DFT results

1. amorphous mixed oxide of indium, gallium and zinc in the atomic proportions 4:1:1, O atom (bonded to 1 In, 1 Ga and 1 Zn at 1.83 to 2.06 Å), pristine, quenched model 7: HSE06 on r2SCAN geometries (remark: such values missed their lab check; a learned potential made the glass) nuclear quadrupole coupling constant C_Q of ¹⁷O 5.42 MHz
2. aminated monoclinic HfO2(001), with 3.8 bridging NH2 and 3.8 bridging OH per nm², surface Hf atom (bonded to 5 O and N, and to O of the adsorbate; 1.2 Å below the adsorbate-free surface's top heavy atom) beside reacted hexafluoroacetylacetone (enol) (split into C5HF6O2 (on Hf) and H (on O)), coverage 0.95 per nm²: PBEsol ΔSCF on r2SCAN+rVV10 geometries (remark: its lab check passed, but had no case like this; the surface is metastable, as it has a lower form; its calibration, in a metal, may not carry over; other products may be lower; less sure for a transition metal in a compound) EB(Hf 4f7/2) (adsorbate-free surface E_vac = 0, calibrated to one experimental line) 20.64 eV
3. low-density a-InGaZnO4 (ρ = 5.24 g/cm³), O atom (bonded to 2 In and 2 Zn; 3.73 Å from the defect) at interstitial H (charge +1; as a hydroxyl; nearest metals Zn at 2.5 Å, In at 2.7 Å, Zn at 3.0 Å, Zn at 3.1 Å and Ga at 3.4 Å): r2SCAN (remark: such values missed their lab check; a learned potential made the glass; includes a lasting rearrangement of the glass) nuclear quadrupole coupling constant C_Q of ¹⁷O 2.04 MHz, quadrupolar asymmetry 0.38
4. reaction Cu(Me-amd)* → Cu* + Me-amd* on Al-terminated θ-CuAl2(001) precovered with 6.2 C2H5 per nm², 1.46 nm² cell, Me-amd: N,N'-dimethylacetamidinate: rev-vdW-DF2 (remark: this method missed its lab check on clean surfaces' barriers; the layer has a lower arrangement that the search missed; the barrier may be far too high, as the path may not begin at the reactant's lowest pose; the saddle has no imaginary mode on a rigid slab; the surface itself rearranges) apparent activation energy relative to the gas-phase reactant -2.15 eV
5. reaction ZrF4* → ZrF3* + F* on Al-terminated D023-ZrAl3(110): harmonic transition-state theory on optB88-vdW//rev-vdW-DF2 (remark: the same calculation in rev-vdW-DF2 missed its lab check on barriers) log10 of the rate constant of the forward reaction in s⁻¹ at 200 °C 2.4, log10 of the rate constant of the forward reaction in s⁻¹ at 300 °C 4.4, log10 of the rate constant of the forward reaction in s⁻¹ at 400 °C 5.8, lg(k_rev/s⁻¹) at 300 °C, site-normalised, unit coverages 10.1, reactive sticking coefficient at 300 °C (log10) 0.0
6. GaAs(110) (clean surface), N atom (bonded to H and 2 C, and to Ga of the surface) of intact adsorbed HNMe2, areal coverage of 0.74 per square nanometer: PBEsol ΔSCF on r2SCAN+rVV10 geometries (remark: not checked against measurements) N 1s CLS vs. N bonded to H and 2 C in gas-phase HNMe2 0.36 eV
7. monoclinic ZrO2, Pd substitutional on Zr, charge state +2, total spin 1, approximate point group C1: r2SCAN on HSE06 geometries (remark: a lower, rearranged state exists) net spin magnetization summed over all O sites 1.94 electrons, net spin magnetization summed over all Pd sites 0.12 electrons, net spin magnetization summed over all Zr sites -0.06 electrons
8. YF3(010), reaction Y* + 3 F* + 3 SiBr4(g) → Y vacancy + YBr3(g) + 3 SiFBr3(g) at a top Y atom (originally bonded to 8 F), 1.66 nm^2 surface supercell: RPBE//r2SCAN+rVV10 (remark: r2SCAN+rVV10 missed its lab check on which materials etch) net reaction energy per atom removed 2.31 eV